| Formula | Symmetry | Case | Theory | Remark | Calculated energy band gap [eV] |
|---|---|---|---|---|---|
| Gd2CN2O2 | P-3m1 | +0.8% biaxial strain in the (0001) plane | HSE06 | - | 4.94 |
| In5N2P2Sb | I-4m2 | - | r2SCAN | - | 0.00 |
| AuSi<sub>4</sub> | Ccce, orthorhombic | - | HSE06 | - | 0.00 |
| Rb<sub>3</sub>ReO<sub>4</sub> | Imm2, orthorhombic | - | HSE06 | - | 3.10 |
| Hf2ReS3Se3 | Cm | +1% biaxial strain in the (001) plane | HISS | - | 0.00 |
| Ag<sub>3</sub>P<sub>11</sub> | Cm, monoclinic | +2% biaxial strain parallel to (100), zero out-of-plane strain | PBEsol+D3 | - | 0.84 |
| RbAu<sub>2</sub>PSe<sub>4</sub> | I222, orthorhombic | +0.75% (001) biaxial strain | optB88-vdW | - | 1.34 |
| Y<sub>3</sub>PdNiCuSi<sub>3</sub> | P-6, hexagonal | +2.4% (0001) biaxial strain | r2SCAN | - | 0.00 |
| Sc<sub>2</sub>H<sub>2</sub>IBr<sub>3</sub> | P3m1, trigonal | - | sX-LDA | - | 2.84 |
| Mg<sub>2</sub>CuAlTe<sub>4</sub> | I-42m, tetragonal | - | HSE06 | - | 2.52 |
| C<sub>5</sub>H<sub>7</sub>N<sub>3</sub>O<sub>3</sub> | P2<sub>1</sub>/c, monoclinic | - | optB88-vdW | - | 1.75 |
| Nb<sub>2</sub>SnTe<sub>6</sub> | C2/m, monoclinic | - | HSE12s+SOC | - | 0.00 |
| CuGaTi<sub>2</sub>O<sub>6</sub> | R3, rhombohedral | -1.2% (10-10) biaxial strain | HSE06 | - | 2.03 |
| TeSe<sub>3</sub>O | P1, triclinic | - | HSE06 | - | 1.74 |
| Cd<sub>3</sub>BeS<sub>3</sub>Se | P4/mmm, tetragonal | - | SOGGA | - | 0.00 |
| ScZrTaO<sub>6</sub> | P4<sub>2</sub>nm, tetragonal | shear strain of +1.5% between the [001] and [110] directions | mBEEF | - | 3.78 |
| NaZnCoH6 | P312 | - | HSE06 | - | 2.76 |
| Ga4Al2AsSb5 | C2 | -0.5% biaxial strain in the (001) plane | M06-2X | - | 3.35 |
| Zr4TiC2Se | P-6m2 | - | HSE06 | - | 0.00 |
| VSn<sub>2</sub>PtS<sub>8</sub> | P2/m, monoclinic | - | HSE03 | doubtful: the run may have ended in a false, metastable or unconverged electronic or spin state | 0.00 |
| marcasite FeS<sub>2</sub> | Pnnm, orthorhombic | - | HSE06 | - | 2.23 |
| ZrSeS<sub>4</sub> | P2/m, monoclinic | - | r2SCAN | - | 1.08 |
| YIn3Ge4O14 | R-3m | - | r2SCAN | - | 2.40 |
| Ba4CaO5 | I4/m | - | r2SCAN | - | 2.56 |
| In<sub>8</sub>O<sub>8</sub>Te<sub>3</sub>S | P4/mmm, tetragonal | at the lattice parameters of Bi<sub>8</sub>O<sub>8</sub>Te<sub>3</sub>S | SG4 | - | 0.00 |
| Fe<sub>5</sub>Ge<sub>2</sub> | C2/m, monoclinic | non-spin-polarized | vdW-DF-cx | - | 0.00 |
| La<sub>3</sub>Au<sub>2</sub> | I4/mmm, tetragonal | - | MS1 | - | 0.00 |
| Hf3GaN2 | Immm | - | HSE06 | - | 0.00 |
| Ti<sub>3</sub>VC<sub>2</sub>P<sub>2</sub> | P3m1, trigonal | - | LDA | - | 0.00 |
| In<sub>4</sub>Al<sub>3</sub>PAs<sub>6</sub> | R3m, rhombohedral | - | PBEsol | - | 0.38 |
| Mg<sub>2</sub>ZnSnSe<sub>4</sub> | Pmm2, orthorhombic | - | HSE06 | - | 0.00 |
| Hf2TlC | P63/mmc | -1.5% uniaxial strain along [0001] | r2SCAN | - | 0.00 |